compound; case; method; remark; result
SiH₃N(C(CH₃)(NCH₃))(CH₃) on the Ni-terminated δ-Ni₂Si(100) surface (b < a < c); -; detailed balance with unit sticking on rev-vdW-DF2; "this method missed its lab check on binding energies; some starts fell apart, so it may be short-lived"; "log10 of the desorption rate constant in s⁻¹ (200 °C) -10.0; log10 of the desorption rate constant in s⁻¹ (300 °C) -4.8; log10 of the desorption rate constant in s⁻¹ (400 °C) -1.2"
m-ZrO₂ (001) slab in vacuum (P21/c, 6 cation layers); H₂O adsorbed on both faces, 3 per 27 Å² on each; r²SCAN+rVV10; "not checked against measurements; some molecules are loosely bound and turn easily; sensitive to the arrangement of H"; "mean bond length of H2O bound to 1 cation (at the face with the lower vacuum level) 2.44 Å; mean Bader charge of H2O bound to 1 cation (at the face with the lower vacuum level) -0.03 e"
amorphous oxide with a metal composition of In:Ga:Zn = 3:1:1; "O atom (bonded to 4 In; 3.93 Å from the defect) at an O vacancy holding one H (charge +1; as H on metal; the missing O was bonded to 3 In; nearest metals In at 2.0 Å, In at 2.1 Å, In at 2.2 Å, In at 3.2 Å and Ga at 3.6 Å)"; LAK on r²SCAN geometries; "such values missed their lab check; a learned potential made the glass"; quadrupole coupling C_Q of ¹⁷O 2.58 MHz
Si(100)-(2×1), with one Cl on each dimer atom; reaction SiHCl3 → SiHCl2* + Cl* (opening one of the surface's Si-Si bonds), 1.18 nm² cell; optB88-vdW//r²SCAN+rVV10; not checked against measurements; reaction energy (from the separated reactants to the adsorbed products) 1.56 eV